{"compound": "intermetallic SrIrPdGa₂", "space_group": "P4/nmm", "method": "r²SCAN", "Im ε_inter at ħω = 0.5 eV": 65, "Im ε_inter at ħω = 0.75 eV": 54, "Im ε_inter at ħω = 1 eV": 27, "Im ε_inter at ħω = 1.25 eV": 25, "Im ε_inter at ħω = 1.5 eV": 25, "Im ε_inter at ħω = 2 eV": 18}